Within r²SCAN+rVV10, Bi3MnSe6 (R3) is found to have a log moment slope with log volume of 0.58 and a hydrostatic bulk modulus of 54.4 GPa.
CsSCN (Pnma) was studied in r²SCAN+rVV10 shifted to the HSE06 gap, where its onset of direct absorption at 1 per μm equals 5.45 eV, its calculated onset above band gap equals 0.00 eV, its onset of direct absorption at 10 per μm equals 5.50 eV, its direct absorption at 589 nm equals 0.00 per μm and its efficiency of an ideal solar cell 0.5 μm thick by direct absorption equals 0.0 %.